Calculated properties

At the r2SCAN level, a neutral Pb-on-Te antisite (site 4 of 7) in Pb3CdSn3Te7 in P1 (28-atom cell, from the pure elements) (remark: doubtful: the cells may differ in a second way, such as a distortion that only some of them made, so their differences needn't come from the stated change) shows a formation energy of 1.95 eV.

At the r2SCAN level, the neutral N vacancy (next to 1 Mo and 5 Ta) in monoclinic Ta2MoAlN2 in No. 11 (24-atom cell, μi = μi(pure element)) shows a formation energy of 2.64 eV.